DFT results

We ran HSE on silicon incorporated on the aluminum sublattice adjacent to the nitrogen vacancy in AlN (charge -3, spin 1/2, about Cs symmetry, nucleus: Al with 3 N at 1.91 to 1.93 Å and 1 Si at 2.33 Å, 2.33 Å from the atom with the most spin, mean of 2 alike) (remark: the isotropic part lacks core polarization) and found that its a_iso(²⁷Al) is 90.5 MHz and its ²⁷Al anisotropic hyperfine constant b (A∥ = a + 2b) is 8.88 MHz.